Computed values

With DLPNO-CCSD(T)/CBS//B3LYP-D4 plus ωB97M-V/SMD solvation, we obtain for the aqueous oxidation of the Si-P bond of SiH2(OH)-PH2 (a cluster model of phosphorus-doped silicon) by H2O2 (3 further explicit waters, etchant at 1 mol/L, multistep oxidation) (remark: this method missed its lab check; leaves out a competing branch in which the oxidant splits) a Δ‡G at 25 °C (greatest increase from the reactants or any preceding local minimum) of 96.5 kJ mol⁻¹ and a log10 of the reaction rate per bond in 1/s from the Eyring equation at 25 °C with 1 M etchant of -4.1.
With r²SCAN, we obtain for a Zn atom (bonded to 4 O; 3.30 Å from the defect) at an O vacancy holding one H (charge +1; as H on metal; the missing O was bonded to 2 In and 1 Ga; nearest metals Ga at 1.9 Å, In at 2.3 Å, In at 2.6 Å, Zn at 2.8 Å and In at 3.1 Å) in a-InGaZnO4 (cooling rate 270 K/ps) (remark: not checked against measurements; a learned potential made the glass; without the cell's charged background, about 0.2 eV higher per unit of positive charge; with the core hole its sign may differ) a ΔE_B(Zn 1s, initial state) with respect to the pristine-film Zn average of 0.70 eV and a change in the atom's initial-state Zn 1s binding energy on introducing the defect of 0.07 eV.
Calculations on a surface O atom (bonded to 3 Al, and to Mo of the adsorbate; 0.1 Å below the adsorbate-free surface's top heavy atom) beside the adsorbed product of the step MoF6 → MoF5* + F* on clean α-Al2O3(0001) (coverage 0.73 per nm²) with r²SCAN ΔSCF on r²SCAN+rVV10 geometries (remark: its lab check passed, but had no case like this; the product may have lower forms) yield an initial-state contribution to the substrate-referenced oxygen 1s binding-energy shift of 1.12 eV.
With RPBE, we obtain for the C–vacancy complex in cubic Fe (Im-3m, no. 229) (ferromagnetic, C next to 5 Fe, including the vacancy's formation, C taken from diamond) (remark: not checked against measurements) a heat of solution without zero-point correction of 2.05 eV.
Calculations on the band of the N-H stretch of weakly hydrogen-bonded NH bonded to two Si (one mode per cell) at the reacting site after the step N-H* + SiH2I2 → N-SiH2I* + HI on β-Si3N4(0001) with surface densities of 6.0 nm⁻² for NH2 and 6.0 nm⁻² for NH (1.5 nm² cell) with PBEsol (remark: not checked against measurements; the product may have lower forms) yield an out-of-plane IR intensity per cell of 21 km/mol.
With r²SCAN+rVV10, we obtain for zinc blende GaN co-doped with 8.33% Sr and 8.33% Sn on the cation sites (stress-free, one quasi-random Ga40Sr4Sn4N48 cell) a volume per cation of 24.46 Å3.
Calculations on the reaction of adsorbed Ta(CH3)2 with adsorbed H to form adsorbed Ta(CH3) and CH4 on the N-terminated (10-11) surface of ε-TaN with harmonic transition-state theory on rev-vdW-DF2 (remark: this method missed its lab check on barriers; the saddle is only one stage's, and another may be higher; DFT didn't follow the whole path) yield a log10(k_f/s⁻¹) at 200 °C, per site at unit coverages of -6.0, a log10(k_f/s⁻¹) at 300 °C, per site at unit coverages of -2.5, a log10(k_f/s⁻¹) at 400 °C, per site at unit coverages of -0.1 and a common logarithm of the rate constant of the back reaction in s⁻¹ per site, at 300 °C and unit coverages of 4.7.
Calculations on a free-standing 1.2 nm diameter [100] nanowire of TaP (I41md) (24 atoms per repeat, as Ta12P12) with r²SCAN yield a fractional coordination loss 1 − ⟨Z⟩/Z_bulk of the ideal cut (neighbors within 3.03 Å) of 18 % and an undercoordinated atom fraction (as cut, before relaxation) of 50 %.
Calculations on polar orthorhombic (Pca21) ZrO2 with Ta on 6.25% of the cation sites and N on 3.12% of the anion sites (stress-free, one quasi-random Zr30Ta2O62N2 cell) with r²SCAN+rVV10 yield an effective coordination number of N of 3.5 and an average bond length l_av of N of 2.107 Å.
With r²SCAN-D4/SMD//B3LYP-D4, we obtain for Si–O bond cleavage at SiF2-O in the SiF2O(SiH2O)2 ring (a cluster model of strained SiO2) by HF in aqueous solution (3 further explicit waters, etchant at 1 mol/L, associative path) (remark: this method missed its lab check; the change with temperature is unreliable) a log10 of the reaction rate per bond in 1/s from the Eyring equation at 80 °C with 1 M etchant of 6.0.
With r²SCAN-D4//ωB97X-D3(BJ), we obtain for the gas-phase dissociative ionization e⁻ + SiMe3(CH2Ph) → SiMe3⁺ + CH2Ph + 2 e⁻ (remark: not checked against measurements) a thermochemical reaction threshold ΔE(0 K) of 9.39 eV.
Calculations on a surface Hf atom (bonded to 7 O; 1.6 Å below the adsorbate-free surface's top heavy atom) beside reacted HF (split into F (on Hf) and H (on O)) on surface-hydroxylated m-HfO2(-111) (2.3 OH_t and 2.3 OH_br per nm²) (coverage 0.76 per nm²) with HSE06 ΔSCF on r²SCAN+rVV10 geometries (remark: its lab check passed, but had no case like this; other products may be lower; less sure for a transition metal in a compound) yield a XPS chemical shift of Hf 4f7/2 from the substrate component of 0.32 eV.